CsSi (space group P42/nmc) by r2SCAN+rVV10 -> bulk modulus 16 GPa